- ScTl<sub>2</sub>GaSe<sub>4</sub> (space group P2/m): DFT (PBEsol) cell volume per atom 24.6 Å^3/atom
- rock-salt InSe (space group Fm-3m): optB88-vdW cell volume per atom 26.0 Å^3/atom